Calculated properties

- Ti₂Ir₃Ga₂ [R3̄m]: DFT (r2SCAN) second-order elastic constant C11 325 GPa, second-order elastic constant C12 138 GPa, second-order elastic constant C13 142 GPa, second-order elastic constant C33 305 GPa, second-order elastic constant C44 32.8 GPa, second-order elastic constant C14 14.0 GPa
- NaBaYBr₆ [P3̄1c]: r²SCAN+rVV10 shifted to the HSE06 gap refractive index extrapolated to infinite wavelength 1.76, high-frequency dielectric constant 3.10, refractive index at a wavelength of 589 nm 1.80, Δn (long-wavelength limit) 0.005, optical birefringence at 589 nm 0.005, Abbe number 31
- stannite Cu₂CdGeTe₄: r²SCAN+rVV10 electron occupation of the 4p subshell per germanium atom 2.4, electron occupation of the 5s subshell per tellurium atom 1.8, occupied Te 5s band centre relative to the VBM -11.76 eV, electron occupation of the 5p subshell per tellurium atom 4.6, occupied Te 5p band centre relative to the VBM -3.28 eV
- Fr₂KYAt₆ [Fm3̄m]: r²SCAN shifted to the HSE06 gap + spin-orbit coupling direct absorption onset at α = 10 μm⁻¹ 3.12 eV, direct absorption coefficient at 589 nm 0.00 per μm, photovoltaic efficiency limit of a 0.5 μm film from direct optical transitions 5.7 %
- PaNCl [Pmmn]: hybrid DFT (HSE06) calculated direct band gap 1.51 eV
- Sr2GaWO6 [P21/c]: r²SCAN+U shifted to the HSE06 gap refractive index along c* at a wavelength of 589 nm 1.49, refractive index at 589 nm for light polarized along a 1.84, refractive index along the b axis at 589 nm 1.87
- Sc3PdAl3Sn2 [P-62m]: DFT (r2SCAN) PDOS(E_F) of scandium 3d orbitals per eV per atom of Sc 0.79, PDOS(E_F) of palladium 4d orbitals per eV per atom of Pd 0.26, PDOS(E_F) of aluminum 3p orbitals per eV per atom of Al 0.23, PDOS(E_F) of tin 5s orbitals per eV per atom of Sn 0.024, PDOS(E_F) of tin 5p orbitals per eV per atom of Sn 0.17
- Pd3B [Imm2]: DFT (r2SCAN) incompressibility 172 GPa
- KTlPbS₂ [C2/m]: r²SCAN+rVV10 electron occupation of the 3p subshell per potassium atom 6.0, occupied K 3p band centre relative to the VBM -13.34 eV, electron occupation of the 6s subshell per thallium atom 1.7, occupied Tl 6s band centre relative to the VBM -5.00 eV, electron occupation of the 6p subshell per thallium atom 1.1, electron occupation of the 6s subshell per lead atom 1.8
- PtAu₆In [Amm2]: DFT (r2SCAN) electric field gradient (EFG) V_zz at indium nuclei 4.13 ×10²¹ V/m², EFG asymmetry parameter η at the In site 0.87, modulus of the indium nuclear quadrupole coupling e²Qq/h 77.0 MHz, highest zero-field quadrupole resonance frequency of the In nuclei 12.0 MHz
- CaAgAu₃ [Cmcm]: DFT (r2SCAN) electron occupation of the 4d subshell per silver atom 9.9, barycentre of the filled part of the Ag 4d band referenced to the Fermi energy -4.88 eV, electron occupation of the 5d subshell per gold atom 9.8, barycentre of the filled part of the Au 5d band referenced to the Fermi energy -4.45 eV
- Sr₂ZnMoO₆ [Fm3̄m]: DFT (r2SCAN) electron DOS effective mass 4.3 m_e, effective density of states in the conduction band at 300 K 2.2e+20 per cm³, E_CB2 − E_CB1 0.49 eV, hole mass 0.83 m_e, hole DOS effective mass 9.0 m_e, hole effective density of states (Nv) at 300 K 6.7e+20 per cm³
- Ca₂RuCu₃Ga₄ [P4̄m2]: DFT (r2SCAN) volume-normalised absorption cross-section of a small spherical particle in water over 400–700 nm 20 μm²/μm³, volume-normalised absorption cross-section of a small spherical particle in water over 700–1350 nm 4.1 μm²/μm³
- Ca2PtAuN [P4/mmm]: DFT (r2SCAN) mean atomic volume 19.2 Å³ per atom
- NiZrTeO6 [P-31c]: r²SCAN+U highest spin moment in any atom-centred sphere 1.76 Bohr magnetons, average spin splitting in the highest 1 eV of occupied states 0.017 eV, average spin splitting in the lowest 1 eV of unoccupied states 0.011 eV, energy of the lowest competing magnetic order relative to the lowest altermagnetic order 1.1 meV per magnetic atom
- NaZnInCl4 [P21/m]: r²SCAN+rVV10 shifted to the HSE06 gap refractive index extrapolated to infinite wavelength 1.86, high-frequency dielectric constant 3.47, refractive index at a wavelength of 589 nm 1.92, Δn (long-wavelength limit) 0.072, optical birefringence at 589 nm 0.081, Abbe number 22
- HgCrSbCl₆ [P312]: r²SCAN+U+rVV10 first-neighbor distance r(Cr–Cl) 2.37 Å, first-neighbor distance r(Sb–Cl) 2.66 Å, first-neighbor distance r(Hg–Cl) 3.55 Å
- SmMn₆Sn₆ [P6/mmm]: DFT (r2SCAN) (remark: 4f levels left out) DOS at the Fermi level (SOC included) 0.55 per eV per atom
- Tl₂NiMn₂O₆ [R3̄]: r²SCAN+U+rVV10 m_n* parallel to the (001) plane 1.2 m_e, effective electron mass in the c direction 0.74 m_e
- ZnCrSnF₆ [Cc]: r²SCAN+U shifted to the HSE06 gap n (λ = 589 nm, E at 42° to a) 1.62, refractive index at 589 nm at 37° to the c axis 1.63, refractive index along the b axis at 589 nm 1.64
- KCuVCl₆ [C2]: r²SCAN+U+rVV10 mean atomic volume 25.5 Å³ per atom
- MgPd₂Zn₂ [C2/m]: DFT (r2SCAN) R at λ = 450 nm 47 %, R at λ = 550 nm 66 %, R at λ = 633 nm 71 %, R at λ = 650 nm 72 %
- Ca₄PBr₅ [C2/m]: r²SCAN+rVV10 electric field gradient (EFG) V_zz at phosphorus nuclei 0.41 ×10²¹ V/m², EFG asymmetry parameter η at the P site 0.17
- Li8P2S [Immm]: DFT (r2SCAN) heat of formation -0.95 eV/atom